rev-vdW-DF2 predicts that an ordered monolayer of the alkyne C20H38 (R-C≡CH → RCC* + ½ H2, R = octadecyl) on adsorbate-free Ni(111) surface (molecular coverage 3.85 nm⁻², 1 per periodic cell) (remark: this kind of calculation missed its lab check) has a monolayer thickness (from the uncoated surface's top atom to the molecules', not counting H) of 17.7 Å.

r2SCAN+rVV10 gives a shorted metal-ferroelectric-metal structure of Pca2_1 Hf0.5Zr0.5O2(001) with V(111) as top and bottom electrodes (8 cation planes thick, ordered alloy, bcc V strained to fit the film, abrupt single-domain model, polarization counted from cubic fluorite, planes counted from the interface that the polarization points away from) (remark: not checked against measurements; an electrode reconstructed) a mean cation Bader charge in cation plane 1 of 2.36 e, a mean cation Bader charge in cation plane 2 of 2.66 e, a mean cation Bader charge in cation plane 3 of 2.67 e, a mean cation Bader charge in cation plane 4 of 2.67 e, a mean cation Bader charge in cation plane 5 of 2.67 e and a mean cation Bader charge in cation plane 6 of 2.67 e.

r2SCAN molecular dynamics predicts that the recoil ejection of ZrF from the surface of fluorinated (-111) facet of m-ZrO2 carrying 18.0 F per nm² (ZrF (bridging ligands included) given a 17.5 eV kick normal to and out of the surface, 3 Zr-O, 3 Zr-F and 1 F-Zr bonds to the surface, Zr lying 2.30 Å below the top atom, 1.33 nm² lateral cell, 0 K, one MD run, desorbing fragment = kicked atoms with retained ligands, minus any that broke loose) (remark: may be off, as the trajectory didn't conserve energy well) has a force pulling the departing fragment back (at 365.72 fs) of 1.33 eV/Å.

r2SCAN on PBEsol geometries gives amorphous Ta45Ti30N25 (melt-quenched) (remark: a learned potential made the glass) a density of states at the Fermi level of 0.62 states/(eV atom).